Calculated properties

Task: estimate the HSE06 result for an N vacancy with added 2 H near the interface of Al2O3 on Al0.25Ga0.75N(0001) (1.5 Å into the Al0.25Ga0.75N from interface 1, the Ga face, (0001), of Al0.25Ga0.75N against Al2O3) (remark: one site in one model; a metastable level; this method missed its lab check).
Answer: transition level above valence band of Al0.25Ga0.75N (+1/0) 3.34 eV and transition level above valence band of Al0.25Ga0.75N (0/-1) 2.69 eV

Q: What does TASK give for a N_3≡Ge configuration, Ge substituting for the dangling-bond Ga, near the interface of SiO₂ on the polar Al₀.₂₅Ga₀.₇₅N faces (0.6 Å from interface 1 on the Al₀.₂₅Ga₀.₇₅N side, metal-face Al₀.₂₅Ga₀.₇₅N(0001) in contact with SiO₂) (remark: one site in one model; one charge is only metastable; the defect moves or rebonds away from this site; the carrier is trapped on other atoms nearby; the same calculation in HSE06 missed its lab check)?
A: The transition level above valence band of Al0.25Ga0.75N (-1/-2) is 4.04 eV.

Q: What does HSE06 give for an N dangling bond (backed by two Ga and one Al) near the interface of Si3N4 on the polar faces of Al0.25Ga0.75N (1.0 Å into the Al0.25Ga0.75N from interface 2, the N face, (000-1), of Al0.25Ga0.75N against Si3N4) (remark: one site in one model; a metastable level; the defect moves or rebonds away from this site; a nearby site is lower; a lower state of another sort isn't counted; involves a charge at which the stack's own anions bond to each other; this method failed its lab check on Si and SiC)?
A: The transition level above valence band of Al0.25Ga0.75N (+1/0) is 2.13 eV.